monoclinic RhCu3F9 (No. 9); r2SCAN shifted to the HSE06 gap; direct absorption onset at α = 1 μm⁻¹: 3.50 eV; calculated offset of the absorption onset above the band gap: 0.03 eV; direct absorption onset at α = 10 μm⁻¹: 3.89 eV; direct-transition absorption coefficient α(589 nm): 0.00 per μm; ideal PCE at 0.5 μm absorber thickness (direct transitions only): 0.7 %
trigonal U2YK3O9 (No. 164); r2SCAN shifted to the HSE06 gap; direct absorption onset at α = 1 μm⁻¹: 4.38 eV; calculated offset of the absorption onset above the band gap: 0.56 eV; direct absorption onset at α = 10 μm⁻¹: 4.44 eV; direct-transition absorption coefficient α(589 nm): 0.00 per μm; ideal PCE at 0.5 μm absorber thickness (direct transitions only): 0.0 %
monoclinic Ti2Na5F13 (No. 12); r2SCAN shifted to the HSE06 gap; direct absorption onset at α = 1 μm⁻¹: 6.37 eV; calculated offset of the absorption onset above the band gap: 0.13 eV; direct absorption onset at α = 10 μm⁻¹: 6.92 eV; direct-transition absorption coefficient α(589 nm): 0.00 per μm; ideal PCE at 0.5 μm absorber thickness (direct transitions only): 0.0 %
Rb2Li2PbO4 (C2/m); r2SCAN shifted to the HSE06 gap; direct absorption onset at α = 1 μm⁻¹: 3.27 eV; calculated offset of the absorption onset above the band gap: 0.28 eV; direct absorption onset at α = 10 μm⁻¹: 3.72 eV; direct-transition absorption coefficient α(589 nm): 0.00 per μm; ideal PCE at 0.5 μm absorber thickness (direct transitions only): 2.3 %
triclinic C8H12O5 (No. 2); r2SCAN+rVV10 shifted to the HSE06 gap; direct absorption onset at α = 1 μm⁻¹: 4.46 eV; calculated offset of the absorption onset above the band gap: 0.03 eV; direct absorption onset at α = 10 μm⁻¹: 4.61 eV; direct-transition absorption coefficient α(589 nm): 0.00 per μm; ideal PCE at 0.5 μm absorber thickness (direct transitions only): 0.0 %
orthorhombic V2CaO6 (No. 21); r2SCAN shifted to the HSE06 gap; direct absorption onset at α = 1 μm⁻¹: 4.20 eV; calculated offset of the absorption onset above the band gap: 0.13 eV; direct absorption onset at α = 10 μm⁻¹: 4.72 eV; direct-transition absorption coefficient α(589 nm): 0.00 per μm; ideal PCE at 0.5 μm absorber thickness (direct transitions only): 0.0 %
C15H19ClN2OS (P-1); r2SCAN+rVV10 shifted to the HSE06 gap; direct absorption onset at α = 1 μm⁻¹: 3.72 eV; calculated offset of the absorption onset above the band gap: 0.13 eV; direct absorption onset at α = 10 μm⁻¹: 4.02 eV; direct-transition absorption coefficient α(589 nm): 0.00 per μm; ideal PCE at 0.5 μm absorber thickness (direct transitions only): 0.5 %
orthorhombic Ca(SCN)2·2H2O (No. 62); r2SCAN+rVV10 shifted to the HSE06 gap; direct absorption onset at α = 1 μm⁻¹: 5.36 eV; calculated offset of the absorption onset above the band gap: 0.16 eV; direct absorption onset at α = 10 μm⁻¹: 5.67 eV; direct-transition absorption coefficient α(589 nm): 0.00 per μm; ideal PCE at 0.5 μm absorber thickness (direct transitions only): 0.0 %
trigonal ZrTlNaF6 (No. 163); r2SCAN shifted to the HSE06 gap; direct absorption onset at α = 1 μm⁻¹: 6.78 eV; calculated offset of the absorption onset above the band gap: 0.03 eV; direct absorption onset at α = 10 μm⁻¹: 6.99 eV; direct-transition absorption coefficient α(589 nm): 0.00 per μm; ideal PCE at 0.5 μm absorber thickness (direct transitions only): 0.0 %
orthorhombic Ta2PbCs2O7 (No. 44); r2SCAN shifted to the HSE06 gap; direct absorption onset at α = 1 μm⁻¹: 4.84 eV; calculated offset of the absorption onset above the band gap: 0.74 eV; direct absorption onset at α = 10 μm⁻¹: 5.60 eV; direct-transition absorption coefficient α(589 nm): 0.00 per μm; ideal PCE at 0.5 μm absorber thickness (direct transitions only): 0.0 %
tetragonal In2RbCsBr8 (No. 82); r2SCAN+rVV10 shifted to the HSE06 gap; direct absorption onset at α = 1 μm⁻¹: 4.15 eV; calculated offset of the absorption onset above the band gap: 0.04 eV; direct absorption onset at α = 10 μm⁻¹: 4.62 eV; direct-transition absorption coefficient α(589 nm): 0.00 per μm; ideal PCE at 0.5 μm absorber thickness (direct transitions only): 0.0 %
triclinic Sn2ScCsF8 (No. 2); r2SCAN shifted to the HSE06 gap; direct absorption onset at α = 1 μm⁻¹: 4.35 eV; calculated offset of the absorption onset above the band gap: 0.28 eV; direct absorption onset at α = 10 μm⁻¹: 4.40 eV; direct-transition absorption coefficient α(589 nm): 0.00 per μm; ideal PCE at 0.5 μm absorber thickness (direct transitions only): 0.0 %
orthorhombic SrGdO4B (No. 62); r2SCAN shifted to the HSE06 gap; direct absorption onset at α = 1 μm⁻¹: 6.03 eV; calculated offset of the absorption onset above the band gap: 0.33 eV; direct absorption onset at α = 10 μm⁻¹: 6.54 eV; direct-transition absorption coefficient α(589 nm): 0.00 per μm; ideal PCE at 0.5 μm absorber thickness (direct transitions only): 0.0 %
orthorhombic GaCeO3 (No. 62); r2SCAN+U shifted to the HSE06 gap; direct absorption onset at α = 1 μm⁻¹: 3.48 eV; calculated offset of the absorption onset above the band gap: 0.09 eV; direct absorption onset at α = 10 μm⁻¹: 6.26 eV; direct-transition absorption coefficient α(589 nm): 0.00 per μm; ideal PCE at 0.5 μm absorber thickness (direct transitions only): 1.2 %
orthorhombic ZnCaSiO4 (No. 63); r2SCAN shifted to the HSE06 gap; direct absorption onset at α = 1 μm⁻¹: 5.54 eV; calculated offset of the absorption onset above the band gap: 0.65 eV; direct absorption onset at α = 10 μm⁻¹: 6.48 eV; direct-transition absorption coefficient α(589 nm): 0.00 per μm; ideal PCE at 0.5 μm absorber thickness (direct transitions only): 0.0 %
monoclinic BaSCNCl (No. 11); r2SCAN shifted to the HSE06 gap; direct absorption onset at α = 1 μm⁻¹: 5.51 eV; calculated offset of the absorption onset above the band gap: 0.25 eV; direct absorption onset at α = 10 μm⁻¹: 5.64 eV; direct-transition absorption coefficient α(589 nm): 0.00 per μm; ideal PCE at 0.5 μm absorber thickness (direct transitions only): 0.0 %